DFT results

Formula & Symmetry & Case & experiment & Functional & Remark & Result \\
\hline
NaLiCoS$_{2}$ & Cm & - & - & DFT-LDA & doubtful: it includes the strain energy of another functional's geometry & heat of formation -0.81 eV per atom \\
KAg$_{2}$PCl$_{6}$ & R3 & +1% biaxial strain in the (0001) plane & - & MACE-MPA-0 (machine-learned potential) & - & volume per atom 31.6 Å³/atom \\
Cs$_{5}$AuCl$_{4}$ & C2/m & - & - & r2SCAN-L & - & direction-averaged hole mass m$_{h}$ (harmonic mean) 4.932 m₀ \\
2H-CuGaO2 & P63/mmc & - & - & mBJ & - & conduction-band effective mass 0.56 m₀ \\
Fe$_{3}$Co$_{3}$PdNi$_{5}$ & Pmm2 & - & - & r2SCAN meta-GGA & - & average DOS within approximately ±0.4 eV of the Fermi level 0.605 states/eV per atom; spin polarization near E$_{F}$ -55.51 %; largest atomic spin magnetic moment 3.106 μB \\
Pb$_{3}$STe$_{2}$ & P3m1 & - & - & DFT-LDA & doubtful & conduction-band effective mass 0.23 m₀ \\
Ag3Mn3VS8 & R-3m & - & - & PET-OMat-S (machine-learned potential) & - & volume per atom 18.2 Å³/atom \\
AuRhGeS$_{4}$ & Imma & -0.75% biaxial strain in the (100) plane & - & PET-OMat-S (machine-learned potential) & - & volume per atom 18.9 Å³/atom \\
AsTe & Cmcm & - & - & r2SCAN+rVV10 & - & volume per atom 26.5 Å³/atom \\
Zr$_{3}$Ir$_{2}$Cu & Cmmm & -1.5% uniaxial strain along [001] & - & WC & - & average DOS within approximately ±0.2 eV of the Fermi level 0.669 states/eV per atom \\
InGaAs$_{2}$ & R$\bar{3}$m & +1.5% biaxial strain in the (11-20) plane & unstrained Ga0.5In0.5As (alloy, F-43m): band gap = 0.81 eV & HSE06 hybrid DFT & - & theoretical VBM–CBM gap 0.00 eV \\
VBAsO & P4/nmm & - & - & DFT (PBEsol) & - & volume per atom 13.3 Å³/atom \\
SiO$_{2}$ & P2$_{1}$2$_{1}$2$_{1}$ & +2% biaxial strain in the (010) plane, other dimensions held & - & BEEF-vdW & - & direction-averaged hole mass m$_{h}$ (harmonic mean) 1.834 m₀ \\
Ag$_{2}$CdSnS$_{4}$ & Ama2 & - & - & SevenNet-l3i5 (machine-learned potential) & - & Hill-averaged shear modulus G$_{H}$ 13.20 GPa; Hill Young's modulus E$_{H}$ 36.39 GPa; Poisson's ratio from the Hill-averaged bulk and shear moduli 0.378; polycrystalline longitudinal elastic wave velocity v$_{l}$ 3.789 km/s; isotropic aggregate V$_{S}$ 1.676 km/s; Debye temperature (elastic) 191.6 K \\
CH$_{7}$F$_{5}$N$_{6}$O$_{2}$S & P$\bar{1}$ & at 2 GPa & - & r2SCAN+D3(BJ) & - & frequency of the lowest Γ-point optical mode (negative values denote imaginary frequencies) 49.31 cm^-1 \\
Na2H4InO4Br & P4/nmm & on the lattice of Na2H4InO4Cl & - & GW (G0W0 from r2SCAN) & - & theoretical E$_{g}$ (direct) 6.118 eV \\
La$_{3}$IrNi$_{2}$Pb$_{3}$ & P$\bar{6}$2m & -2.25% biaxial strain in the (0001) plane & - & WC & - & average DOS within approximately ±0.2 eV of the Fermi level 0.533 states/eV per atom \\
FeCoPt$_{4}$ & P2$_{1}$/m & - & - & DFT (PBEsol) & - & heat of formation -0.10 eV per atom \\
Sc$_{3}$HfN$_{4}$ & Cmmm & -1% uniaxial strain along [001] & - & HSE06 hybrid DFT & - & theoretical VBM–CBM gap 0.00 eV \\
WCl$_{3}$Br & C2/m & - & - & r2SCAN+D3(BJ) & - & volume per atom 24.4 Å³/atom \\
Cm$_{3}$CdO$_{4}$ & R$\bar{3}$m & - & - & HSE06 hybrid DFT & - & largest atomic spin magnetic moment 6.540 μB \\
TaRuCu$_{3}$Pt & R3m & - & - & BLYP & - & average DOS within approximately ±0.4 eV of the Fermi level 0.806 states/eV per atom \\
Ca$_{2}$Cu$_{3}$AlGe$_{4}$ & P$\bar{4}$m2 & - & - & PET-OMat-S (machine-learned potential) & - & heat of formation -0.39 eV per atom \\
SnSi5N8 & F-43m & - & - & MVS & - & conduction-band effective mass 0.45 m₀ \\